r2SCAN's bands fitted to HSE06's (with spin-orbit coupling) predicts that orthorhombic AuNa2P (Cmcm) (temperature: 600, bands: hse06, carriers: electrons, doping: 19) has a bandgap of the input band structure (HSE06 with SOC) of 0.68 eV.
r2SCANh gives NaNbO3 (R-3) a total magnetic moment per atom of 0.00 μ_B/atom.
isotropic Eliashberg theory in r2SCAN gives cubic NiSc4Tc3 (Im-3m) (spin-orbit: if heavy) an isotropic Eliashberg T_c of 12.9 K.
a thermal average over PBEsol's bands (fitted to HSE06's) predicts that delafossite AgAlO2 (R-3m) (carriers: electrons) has an electron conductivity effective mass (HSE06) of 0.544 m_0.
r2SCAN meta-GGA gives rhombohedral C6ScTi2W3 (R3m) a B_0 of 309 GPa.
a learned potential, harmonic, on a structure that the potential relaxed and DFT didn't predicts that orthorhombic GdO6RbTi2 (Cmc2_1) has a frequency of the softest zone-centre optic mode with a machine-learning interatomic potential (negative when imaginary) of -22 cm-1, a highest Γ-point phonon frequency without LO-TO splitting (machine-learning potential) of 841 cm-1, a MLIP-predicted frequency of the softest cell-doubling mode (negative for an unstable mode) of 41 cm-1, an imaginary soft-mode frequency from an ML potential (most negative value, 0 if none) of -22 cm-1 and a MLIP maximum phonon frequency of 842 cm-1.
ensemble Monte Carlo (on r2SCAN's valleys corrected by HSE06) predicts that orthorhombic AlInMgS4 (Imma) (bands: hse06, direction: fastest, kelvin: 300, field: 100, length: 50) has an average electron velocity over the first 50 nm at 100 kV/cm of 2.30 10⁷ cm/s and an electron mobility parallel to the electric field (Monte Carlo) of 540 cm2/V·s.
DFT (PBEsol) predicts that Hf4Si3AsTe4 (P-42m) has a density of 8.81 g/cm3, a decomposition energy ΔE_d (compound minus competing phases) of 8 meV/atom and a total DOS at the Fermi energy of 0.22 per eV per atom.